DFT results

| formula | space group | system | functional | remark | result |
|---|---|---|---|---|---|
| free-standing (101) slab of nonpolar orthorhombic (Pbcn) HfO2 with 12 cation layers | - | hkl relative to a 4.9 Å × 5.7 Å × 5.2 Å cell, unpassivated | r2SCAN+rVV10 | not checked against measurements | effective coordination number (ECoN) of cation layer 1, counted from the surface (average of the two surfaces) 5.0; effective coordination number (ECoN) of cation layer 2, counted from the surface (average of the two surfaces) 5.4; effective coordination number (ECoN) of cation layer 3, counted from the surface (average of the two surfaces) 5.7; effective coordination number (ECoN) of cation layer 4, counted from the surface (average of the two surfaces) 5.9; effective coordination number (ECoN) of cation layer 5, counted from the surface (average of the two surfaces) 5.9; effective coordination number (ECoN) of cation layer 6, counted from the surface (average of the two surfaces) 5.9 |
| periclase (magnesium monoxide) | - | substitutional S on the O site, overall spin moment 0 μB when the defect charge is +2, 1 μB when it is +1 | r2SCAN meta-GGA | the spin is unsure; one charge would lose its carrier to a band; from an extrapolated curve; such values missed their lab check | reorganisation energy λ for q = +2, starting at the q = +1 equilibrium geometry 0.73 eV |
| reaction SiCl* → Cl* + Si* on Si-terminated MnP-type RhSi(011) (axes b < a < c) | - | - | harmonic transition-state theory on r2SCAN+rVV10//rev-vdW-DF2 | the same calculation in rev-vdW-DF2 missed its lab check on barriers | log10(k_f/s⁻¹) at 200 °C 7.4; log10(k_f/s⁻¹) at 300 °C 8.3; log10(k_f/s⁻¹) at 400 °C 8.9; base-10 logarithm of the per-site reverse rate constant in s⁻¹ at 300 °C and unit coverages 5.3 |
| reaction Al(CH3)(Cp)* → Al(CH3)* + (Cp)* on Al/Ni-terminated NiAl(110) | - | - | harmonic transition-state theory on rev-vdW-DF2 | this method missed its lab check on barriers; the saddle is mainly another motion than the bond's breaking | log10(k_f/s⁻¹) at 200 °C 10.1; log10(k_f/s⁻¹) at 300 °C 10.4; log10(k_f/s⁻¹) at 400 °C 10.6; base-10 logarithm of the per-site reverse rate constant in s⁻¹ at 300 °C and unit coverages 9.4 |
| Pca21-phase HfO2 with aluminum on 6.25% of its cation sites, 1.56% of its O sites vacant to compensate and a further 1.56% vacant without compensation | - | cell relaxed to zero stress, single Hf30Al2O62 SQS, all units switched together via the tetragonal structure | r2SCAN meta-GGA | not checked against measurements; the tetragonal structure is distorted | transition-state energy for polarization switching, relative to the initial polar state 77.5 meV per formula unit; end-point energy difference of the switching path (final minus initial) at fixed dopant arrangement 55.9 meV per formula unit; switched charge density along c divided by two (P_s) 49.8 μC/cm² |
| (110) surface of molybdenum with a 2×1 superstructure of oxygen in threefold hollows at half-monolayer coverage | - | Cl atom (in BCl2; bonded to B, and to Mo of the surface) of reacted BCl3 (split into BCl2 (on Mo and O) and Cl (on Mo)), surface coverage 0.89 nm⁻² | RPBE ΔSCF on r2SCAN+rVV10 geometries | not checked against measurements; other products may be lower | Cl 2p3/2 core-level shift (CLS) from Cl bound to B in gas-phase BCl3 after conversion to the vacuum scale by adding the adsorbate-free surface's work function -1.68 eV |
| Co (cobalt metal) | P63/mmc | silicon on the cobalt site at the prism-plane a-type edge dislocation, Burgers vector b = 1/3⟨11-20⟩, dislocation line ∥ [0001], glide plane (1-100), defect spacing along the line 8.2 Å | r2SCAN on RPBE geometries | this method missed its lab check in other metals; this method wrongly puts fcc cobalt below hcp | dislocation binding energy E_b (E_b > 0 means attraction) 0.30 eV |
| an isolated pair of neutral Ni and Tl atoms | - | lowest electronic state found, spin-unrestricted | scalar-relativistic r2SCAN | - | net unpaired electron count at an internuclear distance of 0.35 Å 3; net unpaired electron count at an internuclear distance of 0.4 Å 3; net unpaired electron count at an internuclear distance of 0.45 Å 1; net unpaired electron count at an internuclear distance of 0.5 Å 1; net unpaired electron count at an internuclear distance of 0.6 Å 1; net unpaired electron count at an internuclear distance of 0.7 Å 1 |
| SiO2 on Si0.75Ge0.25(001) strained to Si | - | Si dangling bond (backed by two Si and one Ge, a model of the Pb1 centre) near the interface, 1.0 Å into the Si0.75Ge0.25 from interface 1 | HSE06 hybrid DFT | one site in one model; this method missed its lab check | Fermi contact coupling of 29Si at the atom carrying the most spin, charge state 0 -332.4 MHz |
| CoSi2 (cobalt disilicide) | Fm-3m | fluorite structure, uniaxial tension along [100], all other stress components relaxed | r2SCAN meta-GGA | run without spin, though a magnetic state lies lower at the highest stress; past the first instability in r2SCAN | tensile stress (true) at 60% extension 42.5 GPa; tensile stress (true) at 62.5% extension 42.2 GPa; tensile stress (true) at 65% extension 41.8 GPa |
| N on O's site with added H near the interface of amorphous Al2O3 on amorphous InGaZnO4 | - | 2.7 Å into the amorphous InGaZnO4 from interface 2 | HSE06 hybrid DFT | one site in one model; its depth differs with its charge | integrated spin density in charge state +2 0.00 μB |
| bulk GaAs (F-43m) in which 3.12% of the arsenic sites are occupied by germanium (impurity density 6.9×10²⁰ cm⁻³) | - | neutral dopants on a regular lattice, r2SCAN cell of the dopant-free crystal, SOC off | HSE06 on r2SCAN geometries | not checked against measurements | hole Fermi energy E_v − E_F of the undoped host at equal hole density in the rigid-band approximation 0.228 eV; D(E_F) for rigid bands of the pure host at matched hole density 4.7e+21 per eV per cm³ |
| isolated nickel atom on a free-standing hexagonal BN monolayer with a single nitrogen vacancy | - | deposited from above, final relaxed position | r2SCAN+rVV10 | this method missed its lab check | height relative to the layer mid-plane (negative below) 1.32 Å |
| VN (vanadium(III) nitride) | P-6m2 | neutral vanadium vacancy | PBEsol on r2SCAN geometries | not checked against measurements | defect formation energy with the V chemical potential set to bulk V 4.79 eV |
| bilayer of α-In2Se3-type In2S3 (fourfold side up) on α-In2Se3-type In2S3 (fourfold side down) with its upper layer shifted 5/6 of the cell's long diagonal from AbBcA AbCcA stacking | - | sites lettered from the bottom, anions in capitals, AbBcA BcAaB is at 1/3 | r2SCAN+rVV10 | not checked against measurements | energy relative to AbBcA BcAaB stacking 52.69 meV per unit cell; interlayer distance between facing atomic planes 3.302 Å |
| Ge(001)-(2×1):Cl | - | reaction GeH4(g) + Cl* → H* + GeH3Cl(g) (exchange with a surface group; the two bonds swap partners) at a surface Ge atom, 2.56 nm² supercell | ωB97M-V//r2SCAN+rVV10 with a CCSD(T) cluster correction | not checked against measurements | forward reaction barrier from the adsorbed state 1.36 eV; E_TS − E(separated reactants) 1.21 eV; energy barrier of the reverse surface reaction, from adsorbed products 1.61 eV; ΔE‡_overall, largest rise from any state to a subsequent one, desorption step included 1.36 eV |
| reaction Co(Me-amd)* → Co(CH3NC(CH3)NCH2)* + H* on Co/Si-terminated CoSi(100) | - | Me-amd: N,N'-dimethylacetamidinate | RPBE//rev-vdW-DF2 | the barrier may be too low, as DFT didn't follow the whole path; the top lies below the separated reactants or products | activation energy from the adsorbed reactant 0.34 eV |
| gas-phase negative ion formation via e⁻ + RuF3Cl → RuF3 + Cl⁻ | - | - | CCSD(T)//ωB97X-D3(BJ) | not checked against measurements; some of this molecule's thresholds have a large triples correction; a ground state's spin is unsure | minimum energy thermochemically required for the reaction at 0 K -1.12 eV |
| Re impurity at the (10-12) symmetric tilt boundary with [1-210] tilt axis in hexagonal close-packed Ru | - | area per solute atom of 0.69 nm² | r2SCAN meta-GGA | this method missed its lab check | impurity segregation energy from substitutional solution in bulk ruthenium, energetically most favourable site (negative if bound) -0.05 eV |
| gas-phase reaction InMe3(thf) → InMe3 + THF | - | thf: tetrahydrofuran | r2SCAN-D4//PBE0-D3(BJ) | this method missed its lab check | ΔH_diss(298 K) of the bond 55.7 kJ/mol |
| GaMe3 adsorbed on bare GaN(10-10) | - | coverage 1.01 per nm², reacted: split into GaCH3 (on Ga and N) and 2 × CH3 (on Ga), 2 Ga-C bonds opened | rev-vdW-DF2//r2SCAN+rVV10 | not checked against measurements; other products may be lower | reaction energy for chemisorption from the gas, with reaction at the surface (negative = exothermic) -2.44 eV |
| isolated neutral Ge–Lu atom pair | - | lowest electronic state found, head-on collision, vs. center-of-mass energy | scalar-relativistic ωB97M-V | not checked against measurements | turning-point distance for a collision energy of 1 eV 2.003 Å; turning-point distance for a collision energy of 3 eV 1.869 Å; turning-point distance for a collision energy of 10 eV 1.641 Å; turning-point distance for a collision energy of 30 eV 1.396 Å; turning-point distance for a collision energy of 100 eV 1.123 Å; turning-point distance for a collision energy of 300 eV 0.884 Å |
| gas-phase reaction SiMe3(NMe2) → SiHMe3 + MeN=CH2 | - | - | PBE0-D3(BJ) | - | imaginary frequency of the transition state (absolute value) 653 1/cm; breaking C-H bond length in the transition state 1.446 Å; breaking Si-N bond length in the transition state 2.250 Å; Si-H distance of the forming bond at the TS 1.656 Å |
| Si–Si bond oxidation in Si(OH)3-SiH3 (Si cluster model) by aqueous HO2⁻ | - | 2 extra explicit H2O, [etchant] = 1 M, multistep oxidation pathway | ωB97M-V/SMD//B3LYP-D4 | this method missed its lab check | Gibbs energy of activation at 25 °C taken as the largest increase from the reactants or any preceding minimum 29.9 kJ/mol; log10 of the Eyring rate constant per bond (s⁻¹) at 25 °C and 1 M etchant 7.6; log_10 of the second-order transition-state theory rate constant per bond in M⁻¹ s⁻¹ (25 °C, dilute limit) 8.9 |